Calculated properties

Nb$_2$Pd$_4$InGa intermetallic [Pmmm], Li$_{Pd}$, 1 out of 16; SOGGA; density of electronic states g(E) within roughly 0.4 eV on either side of the Fermi level 0.651 states/eV per atom
PtTeSeS3 [P1]; r²SCAN+D3(BJ); density of electronic states g(E) within roughly 0.4 eV on either side of the Fermi level 0.197 states/eV per atom; modulus of rigidity (Hill average) 17.06 GPa; Young's modulus E in the Hill approximation 43.24 GPa; ν (Hill average) 0.267
C2 Ge2 Nb3 Ti1 [P3m1]; DFT-PBEsol; density of electronic states g(E) within roughly 0.4 eV on either side of the Fermi level 0.467 states/eV per atom
hafnium cobalt antimonide Hf$_2$CoSb [P2$_1$/m]; r²SCAN+rVV10; density of electronic states g(E) within roughly 0.4 eV on either side of the Fermi level 0.588 states/eV per atom
Ag$_5$Al intermetallic [P4/mmm], neutral V$_{Ag}$ (site 3 of 3), supercell size: 24 atoms; DFT-HSE06; density of electronic states g(E) within roughly 0.4 eV on either side of the Fermi level 0.260 states/eV per atom
PdPtCu$_2$ intermetallic [P4/mmm]; HSE12s (remark: doubtful: the average over energy may be far from the value at the Fermi level itself, and can even change the other way); density of electronic states g(E) within roughly 0.4 eV on either side of the Fermi level 0.512 states/eV per atom
calcium yttrium hafnium arsenide Ca$_3$YHf$_2$As$_6$ [C2/m], neutral V$_{Ca}$ (site 2 of 2), supercell size: 36 atoms; DFT-PBEsol; density of electronic states g(E) within roughly 0.4 eV on either side of the Fermi level 0.383 states/eV per atom
C15 TiCo$_2$, Mg$_{Ti}$, 1 out of 8; SOGGA11; density of electronic states g(E) within roughly 0.4 eV on either side of the Fermi level 1.581 states/eV per atom
Sc4RuCu2Zn [R-3m], neutral Sc vacancy (next to 4 Cu, 3 Ru, 6 Sc and 1 Zn), 32-atom cell; DFT-HSE06; density of electronic states g(E) within roughly 0.4 eV on either side of the Fermi level 0.515 states/eV per atom
Sc3PtGa5 [P-62m], neutral Sc vacancy, 27-atom cell; DFT-r2SCAN; density of electronic states g(E) within roughly 0.4 eV on either side of the Fermi level 0.322 states/eV per atom
calcium zinc germanide CaZn$_4$Ge$_3$ [P4/mmm], Al$_{Ge}$ (5-fold site), 1 out of 12; DFT-HSE06; density of electronic states g(E) within roughly 0.4 eV on either side of the Fermi level 0.153 states/eV per atom
Hf3Sb [I-4]; HSE03; density of electronic states g(E) within roughly 0.4 eV on either side of the Fermi level 0.522 states/eV per atom